Computed values

Q: What does DFT-PBEsol give for GeSi3O8 (C2) (+2.4% biaxial strain in the (001) plane, other dimensions held)?
A: The effective mass of electrons is 0.61 m₀.

Q: What does DFT (LDA) give for LiAlI$_{4}$ (I4$_{1}$md)?
A: The effective mass of electrons is 0.39 m₀.

Q: What does DFT (LDA) give for α-LiFeO2-type LiInO$_{2}$?
A: The effective mass of electrons is 0.31 m₀.

Task: estimate the WC result for Cs$_{2}$ClBr (R-3m).
Answer: effective mass of electrons 0.39 m₀

Task: estimate the DFT-PBE result for HgZnGa$_{4}$S$_{8}$ (C2).
Answer: effective mass of electrons 0.21 m₀

Task: estimate the DFT-r2SCAN result for Ga$_{3}$PAs$_{2}$ (P3m1).
Answer: effective mass of electrons 0.07 m₀

Task: estimate the DFT-PBE result for cubic PbHfO3 (Pm-3m).
Answer: effective mass of electrons 0.28 m₀

Q: What does DFT-PBEsol give for YSc6InN8 (C2/m) (+3% biaxial strain in the (001) plane, other dimensions held)?
A: The effective mass of electrons is 0.27 m₀.

Q: What does DFT-PBEsol give for Al$_{3}$NP$_{2}$ (I-4m2)?
A: The effective mass of electrons is 0.22 m₀.

Q: What does DFT (LDA) give for a 2D sheet of Zr$_{2}$Se$_{3}$S (both in-plane lattice constants changed by +3%)?
A: The effective mass of electrons is 0.42 m₀.

Task: estimate the LDA+U result for TlLiNiF$_{4}$ (I4mm) (remark: doubtful).
Answer: effective mass of electrons 2.01 m₀

Task: estimate the DFT (LDA) result for SnSeS (P1).
Answer: effective mass of electrons 0.28 m₀

Q: What does DFT (LDA) give for Pb$_{3}$ZrSn$_{2}$O$_{9}$ (P4/mmm)?
A: The effective mass of electrons is 0.35 m₀.

Task: estimate the GLLB-SC result for Zr$_{3}$Ge$_{3}$N$_{8}$ (R3) ((0001)-plane biaxial strain: -1%).
Answer: effective mass of electrons 0.95 m₀

Q: What does DFT-r2SCAN give for TiZr$_{3}$O$_{8}$ (I4/mmm) (remark: doubtful)?
A: The effective mass of electrons is 1.88 m₀.

Q: What does DFT (LDA) give for SnGeC$_{6}$ (P-42m)?
A: The effective mass of electrons is 0.53 m₀.

Q: What does DFT-PBE give for InGaAlN$_{3}$ (Imm2) ((001) in-plane biaxial strain of +3.6%, no out-of-plane cell relaxation)?
A: The effective mass of electrons is 0.10 m₀.

Q: What does BLYP+D3 give for sinoite (Si$_{2}$N$_{2}$O) (uniaxial [100] strain of +2%, laterally clamped)?
A: The effective mass of electrons is 0.54 m₀.

Q: What does MS2 give for TiGeO$_{4}$ (Pmn2$_{1}$)?
A: The effective mass of electrons is 0.56 m₀.

Task: estimate the DFT-PBE result for wurtzite AlN (P6$_{3}$mc) (-0.8% [0001] uniaxial strain).
Answer: effective mass of electrons 0.29 m₀

Task: estimate the PBE+D3(BJ) result for Ga$_{4}$Se$_{3}$S (P3m1).
Answer: effective mass of electrons 0.13 m₀

Q: What does DFT-r2SCAN give for Ga2Al3BN6 (P3m1)?
A: The effective mass of electrons is 0.29 m₀.

Q: What does r²SCAN+D3(BJ) give for LaAgTa2O7 (I-4m2) (-3% uniaxial strain along [110], other dimensions held)?
A: The effective mass of electrons is 0.54 m₀.

Q: What does r²SCAN+rVV10 give for InGa3P4 (R3m)?
A: The effective mass of electrons is 0.17 m₀.